First-principles data

formula	case	theory	remark	result
amorphous phase of In-Ga-Zn-O with 1:1:2 cation stoichiometry	90 O atoms, quenched sample no. 2, free of defects	r²SCAN	not checked against measurements; a learned potential made the glass	mean initial-state O 1s binding-energy shift (of the 8 bonded to 2 Ga and 1 Zn, relative to the mean of all) 0.10 eV; mean initial-state O 1s binding-energy shift (of the 8 bonded to 1 Ga and 2 Zn, relative to the mean of all) -0.05 eV; mean initial-state O 1s binding-energy shift (of the 4 bonded to 1 Ga and 3 Zn, relative to the mean of all) 0.15 eV; mean initial-state O 1s binding-energy shift (of the 5 bonded to 2 In and 1 Ga, relative to the mean of all) -0.08 eV; mean initial-state O 1s binding-energy shift (of the 4 bonded to 2 In, 1 Ga and 1 Zn, relative to the mean of all) 0.12 eV; mean initial-state O 1s binding-energy shift (of the 3 bonded to 2 In and 1 Zn, relative to the mean of all) -0.55 eV
aqueous half-reaction [VO2Cl2]⁻ + H2O + e⁻ ⇌ [VOCl2(OH)2]²⁻	-	LC-ωPBE-D3(BJ)/SMD//B3LYP-D4 with no outer waters and a literature proton hydration energy	the same calculation in ωB97M-V/SMD missed its lab check; the method's mean absolute error on like measurements is 0.44 V	standard reduction potential vs SHE 0.14 V
atomic N adsorbed on hydroxylated hexagonal La2O3(0001), with 10.0 OH per nm²	coverage 0.83 per nm²	r²SCAN+rVV10	one of several forms of this termination; the surface is metastable, as it has a lower form; a bond of the surface opens	net Bader charge on the adsorbate -0.57 e; vacuum level shift on adsorption -0.15 eV; magnitude of the adsorbate's Hirshfeld spin moment 0.55 μB
amorphous oxide of In and Zn in the atomic ratio 1:1	In atom (bonded to 6 O; 2.58 Å from the defect) at an O vacancy holding two H (charge +2; as one H on metal and a hydroxyl; the missing O was bonded to 2 In and 1 Zn; nearest metals Zn at 1.9 Å, In at 2.0 Å, In at 2.3 Å, In at 3.2 Å and In at 3.4 Å)	HSE06 on r²SCAN geometries	such values missed their lab check, which had only other elements; a learned potential made the glass	quadrupole coupling C_Q of ¹¹⁵In -136 MHz